formula & case & theory & remark & result \\
\hline
NH$_2$-covered SiO$_2$(101) in the α-cristobalite phase with an areal density of 4.9 NH$_2$/nm² & reaction N-H* + RuO4 → N-RuO3(OH)*, 1.63 nm² surface unit cell & rev-vdW-DF2//r2SCAN+rVV10 & not checked against measurements; the slab has a lower form; the surface is metastable, as it has a lower form & reaction energy (from the separated reactants to the adsorbed products, with the surface annealed) 0.43 eV \\
elementary step CH$_3$NH* → CH$_3$N* + H* on the Si-terminated (011) surface of MnP-type RhSi (axes b < a < c) & - & r2SCAN+rVV10//rev-vdW-DF2 & not checked against measurements & reaction energy (each species adsorbed separately) 1.19 eV \\
bond-breaking step that turns adsorbed CH$_3$C(CH$_3$)NH into adsorbed CH$_3$C(CH$_3$)N plus hydrogen adatom on N/Ti-terminated TiN(100) & - & r2SCAN+rVV10//rev-vdW-DF2 & not checked against measurements & reaction energy (each species adsorbed separately) 0.53 eV \\
the reaction RuO4* → RuO3* + O* on Ru(10-11) & - & r2SCAN+rVV10//rev-vdW-DF2 & this method puts whole depositions too far uphill & reaction energy (each species adsorbed separately) -0.62 eV \\
Si(001)-(2×1):H surface, apart from the reacting sites & reaction AsH2* + H* → AsH* + H2(g) (elimination from an adsorbed fragment; the group's H leaves with the other site's H) at neighbouring atoms of two dimers in one row (Si-AsH2 and Si-H), surface cell area 2.36 nm² & r2SCAN+rVV10 & not checked against measurements; its electronic state is in doubt; the path's product lies well above the lowest & reaction energy (to the separated products) 2.05 eV; desorption energy of the gaseous product 0.02 eV \\
reaction Rh(acac)(cod)* + O* → Rh(cod)* + CH3C(O)2CHC(CH3)O* on Rh(211) & acac: acetylacetonate, cod: 1,5-cyclooctadiene & r2SCAN+rVV10//rev-vdW-DF2 & this method puts whole depositions too far uphill; the slab's lower magnetic state isn't used & reaction energy (each species adsorbed separately) -0.70 eV \\
reaction CH* → C* + H* on Si/Ti-terminated C54-TiSi2(131) (axes a < b < c) & - & r2SCAN+rVV10//rev-vdW-DF2 & not checked against measurements; the surface itself rearranges & reaction energy (each species adsorbed separately) 0.84 eV \\
dissociation of adsorbed CNH$_2$ into adsorbed CNH and H on Mo(321) & - & r2SCAN+rVV10//rev-vdW-DF2 & not checked against measurements & reaction energy (each species adsorbed separately) -0.82 eV \\
a-Ta$_2$O$_5$ with a surface OH coverage of 4.7 per nm² & reaction [C5H7O2]* + Hf(NMe2)4 → NMe2* + [C5H7O2]Hf(NMe2)3* (Hf(NMe2)4 = tetrakis(dimethylamido)hafnium) at a full inhibitor layer of acetylacetone (enol) (bound by Hacac + OH* → C5H7O2* + H2O; 3.1 per nm²), less one molecule per cell,, 1.27 nm² surface unit cell & r2SCAN+rVV10 & not checked against measurements; one patch of a glass that a learned potential made; other bonds change too; the slab has a lower form & reaction energy (from the separated reactants to the adsorbed products) -2.08 eV \\
reaction Al(Me-amd)(CH3)2* → Al(Me-amd)(CH3)* + CH3* on Cu(111) & Me-amd: N,N'-dimethylacetamidinate & RPBE//rev-vdW-DF2 & this method puts whole depositions too far uphill & reaction energy (each species adsorbed separately) -0.40 eV \\
adsorbate-free Si(001)-(2×1) & reaction In (second layer) + Si (top layer) → In (top layer) + Si (second layer) (direct exchange between the top two layers; the two bonded atoms swap places directly, with no adatom or vacancy to help), surface cell area 2.36 nm² & HSE06-D3(BJ)//r2SCAN+rVV10 & not checked against measurements; the surface rearranged as it relaxed & reaction energy -0.69 eV \\
F/NH-terminated amorphous Si$_3$N$_4$ (4.3 F nm⁻², 4.3 NH nm⁻²) & reaction Ru(tmm)(CO)3 → RuC7H6O3* (in which the surface's Si-N bond parts; Ru(tmm)(CO)3 = tricarbonyl(trimethylenemethane)ruthenium), 1.16 nm² surface unit cell & r2SCAN+rVV10 & not checked against measurements; its edge-sharing tetrahedra may be unusually reactive; one patch of a glass that a learned potential made; the slab has a lower form & reaction energy (from the separated reactants to the adsorbed products) -0.21 eV \\
amorphous-phase InGaZnO$_4$ & reaction Ga-O + HF → Ga-F + H-O of one molecule with one Ga-O bond, lowest value found among bonds of this type & PBE0-D3(BJ) on r2SCAN+rVV10 geometries & the same calculation in r2SCAN+rVV10 missed its lab check on reaction energies; a learned potential made the glass; the search is unsure in glasses with a metal; the attacked bond doesn't fully break & reaction energy (from the free gas and the empty glass, negative if favourable) -1.34 eV \\
a-TiO$_2$ with a surface OH coverage of 4.1 per nm² & reaction OH* + Hacac → acac* + H2O (Hacac = acetylacetone (enol)), 1.46 nm² surface unit cell & optB88-vdW//r2SCAN+rVV10 & not checked against measurements; one patch of a glass that a learned potential made & reaction energy (from the separated reactants to the adsorbed products) -1.31 eV; reaction energy (from the separated reactants to the separated products) -0.11 eV; reaction energy (from the separated reactants to the separated products, with the surface annealed) -0.49 eV; desorption energy of the gaseous product 1.19 eV \\
step TaH(CH$_3$)$_3$Cl* + H* → Ta(CH$_3$)$_3$Cl* + H$_2$* on Al$_3$Ta(110) with Al termination & - & rev-vdW-DF2 & this method puts whole depositions too far uphill & reaction energy (each species adsorbed separately) 0.01 eV \\
reaction Co(Me-amd)2* → Co(CH3NC(CH2)NCH3)(Me-amd)* + H* on Si-terminated CoSi2(111) & Me-amd: N,N'-dimethylacetamidinate & r2SCAN+rVV10//rev-vdW-DF2 & this method puts whole depositions too far uphill; may be bound too weakly, as this method favours another spin & reaction energy (each species adsorbed separately) -0.48 eV \\
reaction SiF* + H* → HF* + Si* on Ir(111) & - & optB88-vdW//rev-vdW-DF2 & not checked against measurements & reaction energy (each species adsorbed separately) 2.04 eV \\
SiCl$_2$N(CH$_3$)$_2$(ads) → N(CH$_3$)$_2$(ads) + SiCl$_2$(ads) on TiSi(210) (Si termination, cell axes b < c < a) & - & RPBE//rev-vdW-DF2 & not checked against measurements & reaction energy (each species adsorbed separately) 0.45 eV \\
dissociation of adsorbed SiBrI$_2$ into SiBrI* and I* on Si-terminated t-MoSi$_2$(112) (tetragonal) & - & r2SCAN+rVV10//rev-vdW-DF2 & not checked against measurements & reaction energy (each species adsorbed separately) -0.53 eV \\
CH$_2$C(C)CH$_2$* → CH$_2$CC* + CH$_2$* on the Mo/N-terminated β-Mo$_2$N(001) surface & - & r2SCAN+rVV10//rev-vdW-DF2 & not checked against measurements; the program warned about an electronic state & reaction energy (each species adsorbed separately) 0.28 eV \\
the reaction Sc(acac)* → Sc* + acac* on Sc/Si-terminated ScSi(010) (axes c < a < b) & acac: acetylacetonate & RPBE//rev-vdW-DF2 & this method puts whole depositions too far uphill; the program warned about an electronic state & reaction energy (each species adsorbed separately) 2.48 eV \\
dissociation of adsorbed CH$_3$N into adsorbed CH$_3$ and N on Ni(111) & - & rev-vdW-DF2 & not checked against measurements & reaction energy (each species adsorbed separately) 0.43 eV \\
InP(100)-(2×2), ending in P dimers with one H each & etch step *In + *PH2 + HF(g) → *In-F + PH3(g) (HF turning PH2 into PH3; once the site has reacted with 1 HF), surface unit cell of 1.39 nm² & rev-vdW-DF2//r2SCAN+rVV10 & not checked against measurements; other bonds change too & reaction energy (from the separated reactants to the separated products, at the best site found) 1.30 eV \\
CH$_3$C* → CH$_2$C* + H* step on the Ni-terminated δ-Ni$_2$Si(100) slab (axes b < a < c) & - & rev-vdW-DF2 & not checked against measurements & reaction energy (each species adsorbed separately) 0.06 eV \\